DFT results

* Na3Fe2S4 (Pnma): DFT (r2SCAN) Na root mean square displacement (1D RMSD) at 298 K 0.158 angstrom, Fe root mean square displacement (1D RMSD) at 298 K 0.107 angstrom, S root mean square displacement (1D RMSD) at 298 K 0.122 angstrom
* MnH2P2O7 (C2/c, #15): r²SCAN+U Mn root mean square displacement (1D RMSD) at 298 K 0.092 angstrom, H root mean square displacement (1D RMSD) at 298 K 0.150 angstrom, P root mean square displacement (1D RMSD) at 298 K 0.083 angstrom, O root mean square displacement (1D RMSD) at 298 K 0.109 angstrom
* AuNaF4 (I4/mcm, #140): DFT (r2SCAN) Na root mean square displacement (1D RMSD) at 298 K 0.132 angstrom, Au root mean square displacement (1D RMSD) at 298 K 0.098 angstrom, F root mean square displacement (1D RMSD) at 298 K 0.130 angstrom
* Zn3Ni2Si (Fd-3m, #227): DFT (r2SCAN) Ni root mean square displacement (1D RMSD) at 298 K 0.070 angstrom, Zn root mean square displacement (1D RMSD) at 298 K 0.096 angstrom, Si root mean square displacement (1D RMSD) at 298 K 0.075 angstrom
* GdPtSb (F-43m): DFT (r2SCAN) Gd root mean square displacement (1D RMSD) at 298 K 0.071 angstrom, Pt root mean square displacement (1D RMSD) at 298 K 0.084 angstrom, Sb root mean square displacement (1D RMSD) at 298 K 0.071 angstrom
* HfAg2Ba2Se5 (C2/m, #12): r²SCAN+rVV10 Ag root mean square displacement (1D RMSD) at 298 K 0.170 angstrom, Ba root mean square displacement (1D RMSD) at 298 K 0.109 angstrom, Hf root mean square displacement (1D RMSD) at 298 K 0.101 angstrom, Se root mean square displacement (1D RMSD) at 298 K 0.107 angstrom
* SnGe7Te8 (R3m, #160): r²SCAN+rVV10 Sn root mean square displacement (1D RMSD) at 298 K 0.113 angstrom, Ge root mean square displacement (1D RMSD) at 298 K 0.121 angstrom, Te root mean square displacement (1D RMSD) at 298 K 0.106 angstrom
* BaSe2 (C2/c, #15): r²SCAN+rVV10 Ba root mean square displacement (1D RMSD) at 298 K 0.125 angstrom, Se root mean square displacement (1D RMSD) at 298 K 0.135 angstrom
* Zn5V4 (I4/mmm, #139): DFT (r2SCAN) V root mean square displacement (1D RMSD) at 298 K 0.073 angstrom, Zn root mean square displacement (1D RMSD) at 298 K 0.089 angstrom
* γ''-NbNi3 (I4/mmm): DFT (r2SCAN) Nb root mean square displacement (1D RMSD) at 298 K 0.057 angstrom, Ni root mean square displacement (1D RMSD) at 298 K 0.066 angstrom
* CuEr2B4O10 (P21/c, #14): DFT (r2SCAN) Er root mean square displacement (1D RMSD) at 298 K 0.058 angstrom, Cu root mean square displacement (1D RMSD) at 298 K 0.067 angstrom, B root mean square displacement (1D RMSD) at 298 K 0.059 angstrom, O root mean square displacement (1D RMSD) at 298 K 0.065 angstrom
* FeF3 (Fd-3m): r²SCAN+U Fe root mean square displacement (1D RMSD) at 298 K 0.086 angstrom, F root mean square displacement (1D RMSD) at 298 K 0.119 angstrom
* K2B6H6 (Fm-3m): DFT (r2SCAN) K root mean square displacement (1D RMSD) at 298 K 0.160 angstrom, B root mean square displacement (1D RMSD) at 298 K 0.152 angstrom, H root mean square displacement (1D RMSD) at 298 K 0.233 angstrom
* RhScMgO4 (Imma, #74): DFT (r2SCAN) Mg root mean square displacement (1D RMSD) at 298 K 0.074 angstrom, Sc root mean square displacement (1D RMSD) at 298 K 0.070 angstrom, Rh root mean square displacement (1D RMSD) at 298 K 0.056 angstrom, O root mean square displacement (1D RMSD) at 298 K 0.072 angstrom
* half-Heusler PbAuEr: DFT (r2SCAN) Er root mean square displacement (1D RMSD) at 298 K 0.084 angstrom, Au root mean square displacement (1D RMSD) at 298 K 0.089 angstrom, Pb root mean square displacement (1D RMSD) at 298 K 0.084 angstrom
* MgSrO2 (Pnma, #62): DFT (r2SCAN) Sr root mean square displacement (1D RMSD) at 298 K 0.077 angstrom, Mg root mean square displacement (1D RMSD) at 298 K 0.075 angstrom, O root mean square displacement (1D RMSD) at 298 K 0.085 angstrom
* Ag2CaTe2 (P-3m1, #164): r²SCAN+rVV10 Ag root mean square displacement (1D RMSD) at 298 K 0.164 angstrom, Ca root mean square displacement (1D RMSD) at 298 K 0.132 angstrom, Te root mean square displacement (1D RMSD) at 298 K 0.120 angstrom
* ZrCu5 (F-43m): DFT (r2SCAN) Zr root mean square displacement (1D RMSD) at 298 K 0.076 angstrom, Cu root mean square displacement (1D RMSD) at 298 K 0.084 angstrom
* BaC2O4·2H2O (P21/c, #14): r²SCAN+rVV10 Ba root mean square displacement (1D RMSD) at 298 K 0.106 angstrom, H root mean square displacement (1D RMSD) at 298 K 0.178 angstrom, C root mean square displacement (1D RMSD) at 298 K 0.109 angstrom, O root mean square displacement (1D RMSD) at 298 K 0.136 angstrom
* Zn6Sr4F19 (I23, #197): DFT (r2SCAN) Sr root mean square displacement (1D RMSD) at 298 K 0.096 angstrom, Zn root mean square displacement (1D RMSD) at 298 K 0.098 angstrom, F root mean square displacement (1D RMSD) at 298 K 0.114 angstrom
* CrNb3P6O24 (R3, #146): r²SCAN+U Cr root mean square displacement (1D RMSD) at 298 K 0.068 angstrom, Nb root mean square displacement (1D RMSD) at 298 K 0.064 angstrom, P root mean square displacement (1D RMSD) at 298 K 0.072 angstrom, O root mean square displacement (1D RMSD) at 298 K 0.112 angstrom
* CaMnSnO4 (Imma): r²SCAN+U Ca root mean square displacement (1D RMSD) at 298 K 0.085 angstrom, Mn root mean square displacement (1D RMSD) at 298 K 0.089 angstrom, Sn root mean square displacement (1D RMSD) at 298 K 0.070 angstrom, O root mean square displacement (1D RMSD) at 298 K 0.089 angstrom
* AgY5Se8 (F-43m, #216): r²SCAN+rVV10 Ag root mean square displacement (1D RMSD) at 298 K 0.146 angstrom, Y root mean square displacement (1D RMSD) at 298 K 0.115 angstrom, Se root mean square displacement (1D RMSD) at 298 K 0.116 angstrom
* AlNb3C2 (P63/mmc, #194): DFT (r2SCAN) Nb root mean square displacement (1D RMSD) at 298 K 0.050 angstrom, Al root mean square displacement (1D RMSD) at 298 K 0.082 angstrom, C root mean square displacement (1D RMSD) at 298 K 0.059 angstrom